Computed values

HfO2 (space group P21/c, #14), baddeleyite structure, axes a < b < c, β = 100°, in shear on (110) along [001], other stresses relaxed by DFT (r2SCAN) → normal strain εn across the shear plane at γ = 13.6% 0.7 %
adsorbed OH on the Ni-terminated (100) surface of δ-Ni2Si (axis setting b < a < c), 1.05 nm² cell by rev-vdW-DF2 (remark: the surface itself rearranges) → φ (coverage 7.6 nm⁻²) 4.34 eV, average QTAIM (Bader) charge per adsorbate at 7.6 nm⁻² -0.73 e, φ (coverage 9.6 nm⁻²) 4.45 eV, average QTAIM (Bader) charge per adsorbate at 9.6 nm⁻² -0.69 e, φ (coverage 11.5 nm⁻²) 4.46 eV, average QTAIM (Bader) charge per adsorbate at 11.5 nm⁻² -0.70 e
clean amorphous InGaZnO4, C atom (bonded to H, 2 C and Co; one of 5 alike) of intact adsorbed CoCp(CO)2, coverage 0.86 per nm² by r2SCAN on r2SCAN+rVV10 geometries (remark: one small patch, and a learned potential made the glass; a bond of the surface opens) → net Bader charge of the carbon atom in the ground state -0.08 e, net Bader charge of the core-ionized carbon atom, core-hole charge included -1.20 e, screening electrons gained by the adsorbate with the core hole (Bader count, which overstates charge transfer) 0.27, spread of initial-state C 1s binding-energy shifts over like sites (maximum minus minimum) 0.12 eV
Hf(OMe)4 adsorbed on β-Si3N4(0001) with 6.0 NH2 and 6.0 NH per nm², coverage 0.67 per nm², intact by ωB97M-V//r2SCAN+rVV10 (remark: not checked against measurements; counts from the monomer, though the vapour can be largely dimers) → adsorption energy (negative if bound) -1.24 eV
BeTe (space group F-43m, #216), (111) CTB, a rotation twin by DFT (r2SCAN) (remark: not checked against measurements) → fault energy per unit area 11.7 mJ/m², unrelaxed fault energy 12.6 mJ/m²
gas-phase reaction InH2Cl⁻ → InH2⁻ + Cl by ωB97M-V//ωB97X-D3(BJ) (remark: not checked against measurements) → dissociation energy at 0 K 3.91 eV
bare tungsten(110), reaction HfCp(NMe2)3 → Hf(C5H5)(NMe2)2* + NMe2* (HfCp(NMe2)3 = (cyclopentadienyl)tris(dimethylamido)hafnium) at a full inhibitor layer of benzenethiol (bound by PhSH → C6H5* + S* + ½ H2; 2.0 per nm²), 1.48 nm² cell by r2SCAN+rVV10 (remark: not checked against measurements; the inhibitors move aside, over an unknown barrier) → TS energy relative to separated reactants 1.49 eV, ETS − EIS, with the adsorbed state as initial state (IS) 2.54 eV, change in transition-state energy on inhibition, inhibited minus uninhibited, most favourable site on each surface 4.46 eV, reaction energy to the adsorbed products, relative to the separated reactants 0.64 eV
elementary step MoF5* + * → MoF4* + F* on Mo(321) by rev-vdW-DF2 (remark: it probably has a faster way to split) → Mo-F bond length in the transition state (breaking bond) 2.24 Å, absolute value of the transition-state imaginary frequency, frozen slab 39 cm^-1, net charge on the adsorbate at the saddle point (Bader partitioning) -1.77 e, change in forward activation energy on including zero-point energy -0.02 eV